Ta2NbN3(10-10) surface (P-62m), 4.5 Å thick film by PET-MAD-S 1.6 (machine-learned potential) -> E_surf 3.3 J m-2
HfTi2WSi8 (Pm), neutral Si vacancy (site 3 of 8), 24-atom supercell, elemental reference states by MACE-MPA-0 (machine-learned potential) -> ΔEf 1.2 eV
InBNSb (P3m1), Si-on-N substitution, 25% Si-doped, at a (0001) biaxial strain of -1.2% (ordered structure's axes) by PBEsol -> mean density of states in a window of roughly ±0.4 eV centred on EF 0.180 states/eV per atom
GeSi3O8 (C2/m) by PBE -> theoretical largest spacing between adjacent energy levels near the Fermi level 3.548 eV, theoretical E_LUMO − E_HOMO 3.548 eV
Rb2PbCl6 (Fm-3m) by r2SCAN -> lattice parameter along the a axis 10.27 Å; vs lab value: a = 10.22 Å (K2PtCl6 type (J1_1))
WMoSe4 (Pmma), ultrathin sheet, 2-layer slab by PET-OMat-S+D3(BJ) (machine-learned potential) -> cleaving energy 0.6 J m-2
MgAl2 (P-3m1) by PBE (remark: doubtful) -> mean density of states in a window of roughly ±0.4 eV centred on EF 0.371 states/eV per atom
MoRu(11-20) surface (P-6m2), 6.9 Å thick film by PET-OMAD-S (machine-learned potential) -> E_surf 2.9 J m-2
wurtzite CdS (P63mc), (11-20) surface, 4.1 Å film by PBEsol -> conduction band minimum below the vacuum level 3.8 eV; vs lab value: CdS (P63mc): electron affinity = 4.5 eV (approximate value)
Mo6C5 (C2/m) by PBE -> shortest interatomic distance d_min 1.995 Å
tetragonal BiOBr by PBE+D3(BJ) -> static dielectric constant 40
K2PbPCl (Cmmm) by SevenNet-l3i5 (machine-learned potential) (remark: doubtful: it relaxed to a cell whose proportions differ from the given one's by over 8%) -> K0 23 GPa